With HSE06, we obtain for Mg adatom on free-standing monolayer 2H-MoTe2 a thermodynamically stable charge state with the Fermi level at mid-gap of 0.00 e, a maximum stable defect charge q_max of 1 e and a q_min (stable charge states) of 0.00 e.
Calculations on Te replacing one S atom in an isolated Janus WSSe monolayer of 2H type with HSE06 yield a thermodynamically stable charge state with the Fermi level at mid-gap of 0.00 e and an only thermodynamically stable charge state of 0.00 e.
With rev-vdW-DF2, we obtain for free-standing hexagonal BN monolayer with one N atom replaced by Ru a thermodynamically stable charge state with the Fermi level at mid-gap of 0.00 e.
With r²SCAN+rVV10, we obtain for substitutional defect Mn_Pt in an unsupported 1T-PtSe2 sheet one monolayer thick a thermodynamically stable charge state with the Fermi level at mid-gap of 0.00 e.
With r²SCAN+rVV10, we obtain for NH3 on S's site in free-standing monolayer 2H-WS2 a thermodynamically stable charge state with the Fermi level at mid-gap of 0.00 e.
Calculations on Al on Sn's site in free-standing monolayer SnO with HSE06 yield a thermodynamically stable charge state with the Fermi level at mid-gap of 1 e, a maximum stable defect charge q_max of 1 e and a q_min (stable charge states) of -1 e.
With r²SCAN+rVV10, we obtain for Sb on S's site in free-standing monolayer 1T-ZrS2 (remark: a further charge may be stable) a thermodynamically stable charge state with the Fermi level at mid-gap of 1 e.
Calculations on Mn_Mo–H_ad complex in free-standing monolayer 2H-MoSe2 with rev-vdW-DF2 yield a thermodynamically stable charge state with the Fermi level at mid-gap of 0.00 e.
Calculations on Nb on W's site beside C on Se's site in free-standing monolayer 2H-WSe2 with HSE06 yield a thermodynamically stable charge state with the Fermi level at mid-gap of -1 e, a maximum stable defect charge q_max of 0.00 e and a q_min (stable charge states) of -1 e.
Calculations on N_i in molybdenite (MoS2) [P6_3/mmc] (each chemical potential set to the energy per atom of the pure element) with HSE06 (remark: a lower state may be missing; not checked against measurements) yield an equilibrium charge state for a mid-gap Fermi level of 0.00 e.
Calculations on Se on S's site in free-standing monolayer GeS (puckered) with r²SCAN+rVV10 yield a thermodynamically stable charge state with the Fermi level at mid-gap of 0.00 e.
With rev-vdW-DF2, we obtain for Si_Ga in free-standing monolayer GaTe a thermodynamically stable charge state with the Fermi level at mid-gap of 1 e.